RPBE run on Sn diffusion along the coincidence interface of Cu(111) with β-Si3N4(0001), 9:1 surface unit cells, twist angle 0°, in-plane strain in Si3N4 of -0.3% and -0.3% (remark: the same calculation in r2SCAN missed its lab check; an idealized interface) finished: migration barrier of the pair of substitutional Sn and a vacancy on Cu sites (along [-101]) = 1.29 eV, migration barrier of the pair of substitutional Sn and a vacancy on Cu sites (along [1-21]) = 1.29 eV